When site-exchange disorder in cobalt aluminide [Pm-3m, cubic] (Bragg–Williams S = 0.51 (1 perfect order, 0 complete disorder), ferromagnetic initial moments, no thermal vibrations, orientationally averaged, spin-up and spin-down channels conducting in parallel) is calculated with PBEsol + Kubo-Greenwood (remark: not checked against measurements; spin mixing could raise it; functionals differ widely on it; a cell changed shape, which a film might not allow), the residual resistivity ρ0 is 145 micro-ohm cm.